Calculated properties

amorphous SiO2 surface with an OH density of 4.1 nm⁻², reaction [CH3O3S]* + HfCl4 → Cl* + [CH3O3S]HfCl3 at a full inhibitor layer of methanesulfonic acid (bound by MeSO3H + OH* → CH3SO3* + H2O; 3.4 per nm²), supercell area 1.45 nm², p_gas = 10 Pa / transition-state theory on optB88-vdW//r2SCAN+rVV10 (remark: not checked against measurements; one patch of a glass that a learned potential made; the slab has a lower form; with estimated vibrations) / common logarithm of the net per-site reaction rate in s⁻¹ at 150 °C, competition from other reactions ignored -2.6 / common logarithm of the net per-site reaction rate in s⁻¹ at 250 °C, competition from other reactions ignored -2.2 / common logarithm of the net per-site reaction rate in s⁻¹ at 350 °C, competition from other reactions ignored -2.1
bare (110) face of tungsten, reaction C4H7O* + H2O → butanal + OH* at a full inhibitor layer of butanal (bound by butanal → C4H7O* + ½ H2; 4.0 per nm²), supercell area 1.48 nm², p_gas = 10 Pa / transition-state theory on r2SCAN+rVV10 (remark: this method missed its lab check on layers' densities and losses; a higher saddle may lie on the way; other bonds change too; the loss may only thin the layer) / common logarithm of the net per-site reaction rate in s⁻¹ at 150 °C, competition from other reactions ignored -7.5 / common logarithm of the net per-site reaction rate in s⁻¹ at 250 °C, competition from other reactions ignored -6.0 / common logarithm of the net per-site reaction rate in s⁻¹ at 350 °C, competition from other reactions ignored -5.0 / common logarithm of the net per-site reaction rate in s⁻¹ at 450 °C, competition from other reactions ignored -4.2
amorphous Al2O3 surface with an OH density of 7.2 nm⁻², reaction [C6H5N]H* + AlMe3 → [C6H5N]AlMe2* + CH4 (AlMe3 = trimethylaluminium) at a full inhibitor layer of aniline (bound by aniline + OH* → C6H6N* + H2O; 4.5 per nm²), supercell area 1.11 nm², p_gas = 10 Pa / transition-state theory on HSE06-D3(BJ)//r2SCAN+rVV10 (remark: not checked against measurements; one patch of a glass that a learned potential made; the slab has a lower form; with estimated vibrations) / common logarithm of the net per-site reaction rate in s⁻¹ at 150 °C, competition from other reactions ignored -22.9 / common logarithm of the net per-site reaction rate in s⁻¹ at 250 °C, competition from other reactions ignored -19.2 / common logarithm of the net per-site reaction rate in s⁻¹ at 350 °C, competition from other reactions ignored -16.7
amorphous Si3N4 with 4.3 NH2 and 4.3 NH per nm², reaction N-H* + Hf(NMe2)4 → N-Hf(NMe2)3* + HNMe2 (Hf(NMe2)4 = tetrakis(dimethylamido)hafnium) at a full inhibitor layer of acetic acid (bound by AcOH + NH2* → C2H3O2* + NH3; 4.3 per nm²), 1.16 nm² cell, gas at 10 Pa / transition-state theory on optB88-vdW//r2SCAN+rVV10 (remark: not checked against measurements; its edge-sharing tetrahedra may be unusually reactive; one patch of a glass that a learned potential made; the slab has a lower form; with estimated vibrations) / common logarithm of the net per-site reaction rate in s⁻¹ at 150 °C, competition from other reactions ignored -11.0 / common logarithm of the net per-site reaction rate in s⁻¹ at 250 °C, competition from other reactions ignored -10.0 / common logarithm of the net per-site reaction rate in s⁻¹ at 350 °C, competition from other reactions ignored -9.4
amorphous HfO2 surface with an OH density of 6.7 nm⁻², reaction [C4H9O3P]H* + MoO2Cl2 → [C4H9O3P]MoO2Cl* + HCl at a full inhibitor layer of butylphosphonic acid (bound by BuPO3H2 + OH* → PC4H10O3* + H2O; 3.3 per nm²), supercell area 1.19 nm², p_gas = 10 Pa / transition-state theory on rev-vdW-DF2//r2SCAN+rVV10 (remark: not checked against measurements; an unconfirmed saddle; one patch of a glass that a learned potential made; the separated products may be too high; with estimated vibrations) / common logarithm of the net per-site reaction rate in s⁻¹ at 250 °C, competition from other reactions ignored -3.6 / common logarithm of the net per-site reaction rate in s⁻¹ at 400 °C, competition from other reactions ignored -2.9 / common logarithm of the net per-site reaction rate in s⁻¹ at 550 °C, competition from other reactions ignored -2.5
bare (0001) face of ruthenium, reaction Hf(NEtMe)4 → Hf(NEtMe)3* + NEtMe* (Hf(NEtMe)4 = tetrakis(ethylmethylamido)hafnium) at a full inhibitor layer of butanal (bound by butanal → C4H7O* + ½ H2; 3.8 per nm²), supercell area 1.57 nm², p_gas = 10 Pa / transition-state theory on rev-vdW-DF2//r2SCAN+rVV10 (remark: not checked against measurements; from a constrained structure, not a true saddle; the final products' energy is unknown; the inhibitors move aside, over an unknown barrier; with estimated vibrations) / common logarithm of the net per-site reaction rate in s⁻¹ at 150 °C, competition from other reactions ignored -29.4 / common logarithm of the net per-site reaction rate in s⁻¹ at 250 °C, competition from other reactions ignored -25.1 / common logarithm of the net per-site reaction rate in s⁻¹ at 350 °C, competition from other reactions ignored -22.2
bare (110) face of molybdenum, reaction Mo(PhEt)2 → C16H19Mo* + H* (by C-H scission; Mo(PhEt)2 = bis(ethylbenzene)molybdenum) at a full inhibitor layer of acetic acid (bound by AcOH → C2H3O* + O* + ½ H2; 3.9 per nm²), supercell area 1.54 nm², p_gas = 10 Pa / transition-state theory on rev-vdW-DF2//r2SCAN+rVV10 (remark: not checked against measurements; assumes that the H is carried off; its electronic state is in doubt; with estimated vibrations) / common logarithm of the net per-site reaction rate in s⁻¹ at 150 °C, competition from other reactions ignored -19.7 / common logarithm of the net per-site reaction rate in s⁻¹ at 250 °C, competition from other reactions ignored -16.4 / common logarithm of the net per-site reaction rate in s⁻¹ at 350 °C, competition from other reactions ignored -14.0
Si0.5Ge0.5(100)-(2×1):Cl (1 Cl per dimer atom), reaction BCl3 → BCl2* + Cl* (with further changes of bonds, opening one of the surface's Si-Ge bonds), supercell area 1.22 nm², p_gas = 10 Pa / transition-state theory on optB88-vdW//r2SCAN+rVV10 (remark: r2SCAN+rVV10 missed its lab check on sticking probabilities; one random arrangement of the alloy; other bonds change too; the product can fall back, so it assumes a further step that takes 1 s) / common logarithm of the net per-site reaction rate in s⁻¹ at 150 °C, competition from other reactions ignored -22.4 / common logarithm of the net per-site reaction rate in s⁻¹ at 250 °C, competition from other reactions ignored -20.7 / common logarithm of the net per-site reaction rate in s⁻¹ at 350 °C, competition from other reactions ignored -19.4 / common logarithm of the net per-site reaction rate in s⁻¹ at 450 °C, competition from other reactions ignored -18.5
clean TiN (100) facet, reaction [CH3O]* + Mo(NtBu)2(NMe2)2 → NMe2* + [CH3O]Mo(NtBu)2(NMe2) (Mo(NtBu)2(NMe2)2 = bis(tert-butylimido)bis(dimethylamido)molybdenum) at a full inhibitor layer of trimethoxy(propyl)silane (bound by Si(nPr)(OMe)3 → SiC5H13O2* + CH3O*; 1.7 per nm²), less one molecule per cell,, supercell area 1.78 nm², p_gas = 10 Pa / transition-state theory on rev-vdW-DF2//r2SCAN+rVV10 (remark: not checked against measurements; from a constrained structure, not a true saddle; in the adsorbed product the ligand only bridges to the surface; the constraint may raise the top; the products lie above the transition state; the separated products may be too high; with estimated vibrations) / common logarithm of the net per-site reaction rate in s⁻¹ at 150 °C, competition from other reactions ignored -11.1 / common logarithm of the net per-site reaction rate in s⁻¹ at 250 °C, competition from other reactions ignored -10.4 / common logarithm of the net per-site reaction rate in s⁻¹ at 350 °C, competition from other reactions ignored -9.9
H/Si(100)-(2×1) at one H per dimer atom, reaction Si-H* + Ru(EtCp)(dmpd) → Si-Ru(EtCp)* + Hdmpd (Ru(EtCp)(dmpd) = (2,4-dimethylpentadienyl)(ethylcyclopentadienyl)ruthenium), supercell area 1.18 nm², p_gas = 10 Pa / transition-state theory on r2SCAN+rVV10 (remark: this method missed its lab check on sticking probabilities; crowded by its periodic images) / common logarithm of the net per-site reaction rate in s⁻¹ at 150 °C, competition from other reactions ignored -12.8 / common logarithm of the net per-site reaction rate in s⁻¹ at 250 °C, competition from other reactions ignored -10.5 / common logarithm of the net per-site reaction rate in s⁻¹ at 350 °C, competition from other reactions ignored -8.9 / common logarithm of the net per-site reaction rate in s⁻¹ at 450 °C, competition from other reactions ignored -7.7